DFT results

With ωB97X-D3(BJ), we obtain for the reaction of Zr(CH$_{3}$O)$_{2}$Cl$_{2}$ with CH$_{3}$OH to form Zr(CH$_{3}$O)$_{3}$Cl and HCl in the gas phase a Zr-O distance (new bond in the first product) of 1.91 Å, a Zr-O Mayer bond order (new bond in the first product) of 0.92, a Hirshfeld charge on the Zr in the first product of 0.81 e, a H-Cl distance (new bond in the second product) of 1.28 Å and a H-Cl Mayer bond order (new bond in the second product) of 0.99.
Calculations on an α-In2Se3-type monolayer of AlGaTe3 (Te-Al-Te-Ga-Te from the bottom) (the polar form is the one with its fourfold metal below, in a form with sixfold metals and the middle anion centred (AbCaB), on its own relaxed lattice) with PBEsol (remark: not checked against measurements; rough, as the gap is nearly or fully closed; the gap closes away from the polar form, so it's sensitive to the k-mesh; the polar form is unstable) yield an energy relative to the polar form of -79.65 meV per 5-atom cell.
With HSE06, we obtain for the phosphorus–vacancy pair (E center) in Ge (net magnetization 0 μB (q = -1), 1 μB (q = -2)) (remark: the spin is unsure; depends on the cell's size; such barriers missed their lab check, and real ones can be far lower) a classical capture barrier from the configuration-coordinate curves (electron capture at charge -1) of 0.18 eV and a Marcus capture barrier (electron capture at charge -1) of 0.32 eV.
With r2SCAN, we obtain for one impact of a neutral 25 eV Ar atom on α-cristobalite SiO2(101) with 4.9 F per nm² (incident along the normal, aimed at a point 0.1 Å from the highest Si atom, on a line that passes 0.72 Å from F 1.3 Å above the top and 0.10 Å from Si 0.1 Å below the top, slab at 0 K, at the moment of the greatest force on the projectile) (remark: not checked against measurements; one trajectory, not a mean) a potential energy (relative to the slab at rest and the projectile far away) of 7.91 eV.
Calculations on inward diffusion of N at the W(100) surface (1.2 N atoms/nm², from its most stable site on the surface to that up to 2.15 Å deep) with rev-vdW-DF2 + harmonic transition-state theory (remark: this method missed its lab check) yield a log10 of the rate constant in s⁻¹ (200 °C) of -35.4, a log10 of the rate constant in s⁻¹ (300 °C) of -27.0 and a log10 of the rate constant in s⁻¹ (400 °C) of -21.1.
Calculations on the aqueous cleavage of the Al-N bond of Al(NH2)2(NH3)-NHAl(NH2)2(NH3) (a cluster model of AlN) by HF2⁻ (3 further explicit waters, etchant at 1 mol/L, a path on which the metal first binds the new group) with PBE0-D3(BJ)/SMD//B3LYP-D4 (remark: this method missed its lab check; includes the metal's uptake of water; the metal may hold too few waters; forms with a further bridge, which can be much lower, were left out) yield a Gibbs energy of the reactant complex relative to the separated reactants (25 °C) of -188.5 kJ/mol, a Gibbs energy of the first transition state relative to the separated reactants (Al-F forms, 25 °C) of -150.7 kJ/mol, a Gibbs energy of the intermediate relative to the separated reactants (with the bond whole and a new group other than water on the metal, 25 °C) of -189.1 kJ/mol, a Gibbs energy of the second transition state relative to the separated reactants (Al-N breaks, 25 °C) of -142.2 kJ/mol and a Gibbs energy of the product complex relative to the separated reactants (25 °C) of -207.1 kJ/mol.
Calculations on an O vacancy with 2 F atoms added near the interface between Al$_{2}$O$_{3}$ and cation-terminated In$_{0.5}$Ga$_{0.5}$As(001) (d = 0.1 Å into In$_{0.5}$Ga$_{0.5}$As, measured from interface 1 (Al$_{2}$O$_{3}$ on the upper, cation-terminated (001) face of In$_{0.5}$Ga$_{0.5}$As)) with HSE06 (remark: one site in one model; a nearby site is lower; a lower state of another sort isn't counted; not checked against measurements) yield a passivation reaction energy (negative if exothermic) exchanging atoms with F2 molecules (Fermi level at mid-gap of In0.5Ga0.5As) of -7.42 eV and a passivation reaction energy (negative if exothermic) from 2 HF, releasing H2 (Fermi level at mid-gap of In0.5Ga0.5As) of -1.61 eV.
Calculations on a pair made of an aluminum atom occupying a silicon lattice site and a nitrogen vacancy in beta-Si$_{3}$N$_{4}$ [P6$_{3}$/m, #176] (on N bonded to 3 Si at 1.73 Å on average, magnetization 0 μB per cell at charge +2 and 1 μB per cell at charge +1) with HISS (remark: one charge is never the lowest (negative U); such values missed their lab check) yield a relaxation energy (charge +2, from the geometry of charge +1) of 1.95 eV, a Huang Rhys factor (charge +2, from the geometry of charge +1) of 60, an effective phonon energy (charge +2, along the +2/+1 configuration coordinate) of 30 meV, a relaxation energy (charge +1, from the geometry of charge +2) of 2.19 eV, a Huang Rhys factor (charge +1, from the geometry of charge +2) of 53 and an effective phonon energy (charge +1, along the +2/+1 configuration coordinate) of 39 meV.